Simulation summary

HSE06 (relaxed in HSE06) run on N on O's site in amorphous InGaZnO4 (cooled at 270 K/ps), at an O site originally bonded to Ga at 1.82 Å, In at 2.14 Å, In at 2.32 Å (remark: a learned potential made the glass; not checked against measurements, and a related check on crystals missed; the RPA puts such levels lower in energy; one site in one model) finished: (−1/+1) transition level below the conduction band = 0.63 eV